Sc2PdSb2 in R3m, rhombohedral / r²SCAN+rVV10 / atomic volume 23 A^3/atom
tricopper antimonide in Cmcm, orthorhombic / r²SCAN / atomic volume 15 A^3/atom
Na2CdSnSe4 in I-4, tetragonal / r²SCAN+rVV10 / atomic volume 29 A^3/atom
Sb4(AsN3)(N2)(N3)10 in P1, triclinic, non-spin-polarized / r²SCAN+rVV10 / atomic volume 15 A^3/atom